| compound | case | functional | remark | result |
|---|---|---|---|---|
| free-standing (100) slab of monoclinic (P21/c) HfO₂ with 6 cation layers | NH₃ adsorbed on both faces, 2 per 27 Å² on each | HSE06 on r²SCAN+rVV10 geometries | not checked against measurements; sensitive to the arrangement of H; the k-mesh can miss a band edge | mean ionization potential (IP) of the top and bottom surfaces 5.15 eV |
| a free-standing (112) film of 8 cation layers cut from tetragonal (P42/nmc) ZrO2 | indexed on a 3.6 × 3.6 × 5.2 Å cell, with 3 H2O taken up on each face per 37 Å² cell | one-shot HSE06 on r²SCAN+rVV10 orbitals and geometries | this method missed its lab check; it may have no barrier to the lower form; some molecules are loosely bound and turn easily; sensitive to the arrangement of H; only metastable; the k-mesh can miss a band edge | E_vac − E_VBM(bulk) averaged over both surfaces 7.96 eV |
| a free-standing (101) film of 5 cation layers cut from tetragonal (P42/nmc) Hf0.5Zr0.5O2 | indexed on a 3.6 × 3.6 × 5.2 Å cell, Hf and Zr in alternate planes, with 3 H2O taken up on each face per 45 Å² cell | r²SCAN+rVV10 | not checked against measurements; it may have no barrier to the lower form; sensitive to the arrangement of H; only metastable; the k-mesh can miss a band edge | ionisation potential referenced to the higher of the two faces' vacuum levels 6.52 eV; E_vac − E_VBM at the surface with the lower E_vac 6.23 eV; E_vac − E_CBM at the surface with the higher vacuum level 1.55 eV; electron affinity χ at the face with the lower vacuum level 1.26 eV; computed energy gap (counting any surface states) 4.97 eV |